{"formula": "Pd3PtP", "sg": "C2/m", "case": "(110) face, film thickness 10.6 Å", "xc": "rev-vdW-DF2", "average DOS within approximately ±0.2 eV of the Fermi level [states/eV per atom]": 0.559}
{"formula": "Ag5Pd4", "sg": "I4/mmm", "xc": "GGA-PBEsol", "average DOS within approximately ±0.2 eV of the Fermi level [states/eV per atom]": 0.434, "Hill-averaged shear modulus GH [GPa]": 50.27, "Young's modulus (Voigt–Reuss–Hill average) [GPa]": 135.9, "stiffness matrix element C11 [GPa]": 238.6, "stiffness matrix element C12 [GPa]": 86.28, "stiffness matrix element C13 [GPa]": 133.4}
{"formula": "Mo4Ta3", "sg": "R-3m", "case": "(0001) face, film thickness 19.5 Å", "xc": "HISS", "average DOS within approximately ±0.2 eV of the Fermi level [states/eV per atom]": 0.479}
{"formula": "Co2Fe2Mn3", "sg": "R-3m", "xc": "HISS", "average DOS within approximately ±0.2 eV of the Fermi level [states/eV per atom]": 0.561}
{"formula": "PdSr2Ba", "sg": "Cmcm", "xc": "WC", "average DOS within approximately ±0.2 eV of the Fermi level [states/eV per atom]": 0.605}
{"formula": "RuSnSe", "case": "(010) film, about 9 Å thick (on the ordered crystal's own axes)", "xc": "DFT-LDA", "average DOS within approximately ±0.2 eV of the Fermi level [states/eV per atom]": 0.649}
{"formula": "Hg2Yb", "case": "thin film exposing the (11-20) face, roughly 10 Å in thickness, outermost Hg sites occupied by Ag", "xc": "HSE", "remark": "doubtful", "average DOS within approximately ±0.2 eV of the Fermi level [states/eV per atom]": 0.429}
{"formula": "Zn5Ir4", "sg": "I4/mmm", "case": "(110) face, film thickness 22.5 Å", "xc": "GGA-PBEsol", "average DOS within approximately ±0.2 eV of the Fermi level [states/eV per atom]": 0.725}
{"formula": "Mg4In5Ga", "sg": "P4/mmm", "case": "(110) surface, 9.1 Å film", "xc": "DFT-LDA", "average DOS within approximately ±0.2 eV of the Fermi level [states/eV per atom]": 0.443}
{"formula": "BiSn2AgNi3", "sg": "Cm", "case": "(010) face, film thickness 10.4 Å", "xc": "HISS", "average DOS within approximately ±0.2 eV of the Fermi level [states/eV per atom]": 0.400}
{"formula": "NbCu2", "sg": "P6/mmm", "case": "(11-20) surface, 6.4 Å film", "xc": "r2SCAN+SOC", "average DOS within approximately ±0.2 eV of the Fermi level [states/eV per atom]": 0.803}
{"formula": "Ga2Mo2Ti", "sg": "P4/mbm", "case": "(101) face, film thickness 9.1 Å", "xc": "GGA-PBEsol", "remark": "doubtful: the cells may differ in a second way, such as a distortion that only some of them made, so their differences needn't come from the stated change", "average DOS within approximately ±0.2 eV of the Fermi level [states/eV per atom]": 0.676}
{"formula": "Rh8Cr", "case": "thin film exposing the (100) face, ~8 Å thick ({110} of the parent cubic lattice)", "xc": "GGA-PBEsol", "average DOS within approximately ±0.2 eV of the Fermi level [states/eV per atom]": 1.217}
{"formula": "ZrNiCuAl", "sg": "P-6m2", "xc": "GGA-PBEsol", "average DOS within approximately ±0.2 eV of the Fermi level [states/eV per atom]": 0.624, "Hill-averaged shear modulus GH [GPa]": 70.06, "Young's modulus (Voigt–Reuss–Hill average) [GPa]": 182.0, "stiffness matrix element C11 [GPa]": 257.7, "stiffness matrix element C12 [GPa]": 105.2, "stiffness matrix element C13 [GPa]": 94.43}
{"formula": "Ag2CuInS4", "sg": "I-4", "xc": "r²SCAN", "average DOS within approximately ±0.2 eV of the Fermi level [states/eV per atom]": 0.736}
{"formula": "ZrTe2", "sg": "P63mc", "case": "sheet, 3 layers", "xc": "HSE12s", "average DOS within approximately ±0.2 eV of the Fermi level [states/eV per atom]": 0.168}
{"formula": "Cu6Ag", "sg": "Immm", "case": "(110) face, film thickness 10.5 Å", "xc": "r²SCAN", "average DOS within approximately ±0.2 eV of the Fermi level [states/eV per atom]": 0.317}
{"formula": "CoFe7", "sg": "P-6m2", "case": "(11-20) face, film thickness 3.6 Å", "xc": "HSE", "remark": "doubtful: the cells may differ in a second way, such as a distortion that only some of them made, so their differences needn't come from the stated change", "average DOS within approximately ±0.2 eV of the Fermi level [states/eV per atom]": 0.268, "spin polarization near the Fermi level [%]": 6.27, "largest on-site spin moment [μ_B]": 3.319}
{"formula": "FeNb2", "sg": "I4/mmm", "case": "(100) face, film thickness 4.7 Å", "xc": "r2SCAN+rVV10", "average DOS within approximately ±0.2 eV of the Fermi level [states/eV per atom]": 0.934, "spin polarization near the Fermi level [%]": 7.66, "largest on-site spin moment [μ_B]": 2.824}
{"formula": "CoIrTa", "sg": "P6_3/mmc", "case": "(10-10) face, film thickness 3.7 Å", "xc": "HSE", "average DOS within approximately ±0.2 eV of the Fermi level [states/eV per atom]": 0.633}
{"formula": "RuSrGe3", "sg": "I4mm", "case": "(100) face, film thickness 8.9 Å", "xc": "GGA-PBEsol", "average DOS within approximately ±0.2 eV of the Fermi level [states/eV per atom]": 0.661}
{"formula": "Ag3Au2", "sg": "R-3m", "case": "(10-11) face, film thickness 9.9 Å", "xc": "SCAN+rVV10", "average DOS within approximately ±0.2 eV of the Fermi level [states/eV per atom]": 0.301}
{"formula": "Zn2Lu", "sg": "Imma", "xc": "GGA-PBEsol", "average DOS within approximately ±0.2 eV of the Fermi level [states/eV per atom]": 0.531}
{"formula": "Hf4ZrC5", "sg": "I4/m", "case": "(110) surface, 15.5 Å film", "xc": "TASK", "average DOS within approximately ±0.2 eV of the Fermi level [states/eV per atom]": 0.092}
{"formula": "WMn2Si", "sg": "Fm-3m", "case": "(110) surface, 10.1 Å film", "xc": "GGA-PBEsol", "average DOS within approximately ±0.2 eV of the Fermi level [states/eV per atom]": 0.761, "spin polarization near the Fermi level [%]": -27.04, "largest on-site spin moment [μ_B]": 1.292}
{"formula": "In5AgMg4", "case": "thin film exposing the (110) face, roughly 9 Å in thickness, outermost In sites occupied by Cd", "xc": "HSE", "remark": "doubtful", "average DOS within approximately ±0.2 eV of the Fermi level [states/eV per atom]": 0.368}
{"formula": "WV3", "sg": "Fm-3m", "case": "(110) face, film thickness 10.6 Å", "xc": "LDA+SOC", "average DOS within approximately ±0.2 eV of the Fermi level [states/eV per atom]": 1.225}
{"formula": "PtAg8", "sg": "I4/mmm", "case": "(001) surface, 8.0 Å film", "xc": "r2SCAN+SOC", "remark": "doubtful", "average DOS within approximately ±0.2 eV of the Fermi level [states/eV per atom]": 0.312}
{"formula": "Zn2Ca3Si4", "sg": "C2/m", "case": "(001) face, film thickness 16.2 Å", "xc": "DFT-LDA", "average DOS within approximately ±0.2 eV of the Fermi level [states/eV per atom]": 0.434}
{"formula": "Y3PSe2", "case": "thin film exposing the (10-10) face, ~14 Å thick ({211} of the parent cubic lattice)", "xc": "r²SCAN", "average DOS within approximately ±0.2 eV of the Fermi level [states/eV per atom]": 0.392}
{"formula": "ZnNi2Y", "sg": "Pmma", "case": "(001) face, film thickness 13.0 Å", "xc": "HSE", "average DOS within approximately ±0.2 eV of the Fermi level [states/eV per atom]": 0.430}
{"formula": "SnSi8C", "sg": "R3m", "xc": "HISS", "remark": "doubtful", "average DOS within approximately ±0.2 eV of the Fermi level [states/eV per atom]": 0.091}